## Si6C5Ge in #156, under an applied pressure of 4.5 GPa
rev-vdW-DF2 results
D(E) averaged from about 0.4 eV below to about 0.4 eV above E_F: 0.139 states/eV per atom

## ScSbTe3, two-dimensional crystal
DFT (r2SCAN) results
directionally averaged hole effective mass (harmonic mean): 0.327 m_0

## Cu2AsCl in #156, +2% equibiaxial strain in (0001)
MACE-MPA-0 (machine-learned potential) results
E(ε) − E(0): 2.526 meV atom⁻¹
average in-plane stress (σ_xx + σ_yy)/2 (tensile > 0): 1.086 GPa

## HfSi3C4 in P3m1
HSEsol results
calculated lowest direct bandgap: 1.591 eV